compound & method & remark & thermodynamic energy threshold E$_{thr}$ at 0 K [eV] \\
\hline
dissociative electron ionisation of an isolated GaF$_{2}$Br molecule into GaFBr⁺, atomic fluorine and 2 outgoing electrons & PBE0-D3(BJ)//ωB97X-D3(BJ) & not checked against measurements & 13.41 \\
dissociative attachment process e + SbCl$_{2}$ → Cl⁻ + SbCl in the gas phase & r²SCAN-D4//ωB97X-D3(BJ) & not checked against measurements & -0.30 \\
the gas-phase dissociative electron attachment e⁻ + GeCl(OH)2 → Ge(OH)2⁻ + Cl & r²SCAN-D4//ωB97X-D3(BJ) & not checked against measurements & 1.89 \\
gas-phase dissociative ionization e⁻ + SnCl4(OMe2) → SnCl3(OMe2) + Cl⁺ + 2 e⁻ & PBE0-D3(BJ)//ωB97X-D3(BJ) & not checked against measurements & 16.33 \\